Simulation summary

crystal  case  theory  remark  ¹⁷O quadrupole coupling C_Q (eQV_zz/h) [MHz]
amorphous In-Ga oxide (In:Ga = 1:2)  O atom (bonded to 1 In and 3 Ga at 1.92 to 2.23 Å), defect-free, quenched sample 8  r²SCAN with semicore states  such values missed their lab check; a learned potential made the glass  -2.06